Calculations on ordered Ga₀.₅Al₀.₅N in R3̄m (pressure: 3 GPa) with PET-OMAD-S (machine-learned potential) yield a volume per atom of 8.8 Å³ per atom.
Calculations on CaNi₂Ga in P6₃/mmc with r²SCAN yield a volume per atom of 17.8 Å³ per atom.
With MS2, we obtain for Ti₃Ru₃GeSi₂ in P6̄2m a computed band gap of 0.00 eV.
Calculations on Y₃PtNi₂ in P4/mmm with MACE-MPA-0 (machine-learned potential) yield a heat of formation of -0.64 eV/atom.
Calculations on stannite Cu₂ZnSiTe₄ in I4̄2m (under biaxial strain of +2.4% in the (100) plane, other dimensions fixed) with PET-OMat-S+D3(BJ) (machine-learned potential) yield a lowest zone-centre optic mode frequency (negative when imaginary) of 51.10 1/cm.
Calculations on Li₃TaSe₄ in P4̄3m with DD-RSH-CAM yield a computed band gap of 4.78 eV.
With PET-MAD-S 1.6+D3(BJ) (machine-learned potential), we obtain for KZn₂AlS₄ in I4̄2m a lowest zone-centre optic mode frequency (negative when imaginary) of 80.92 1/cm.
Calculations on Al6N5P in P31m (-1.2% biaxial strain in the (0001) plane) with LAK yield a volume per atom of 11.6 Å³ per atom.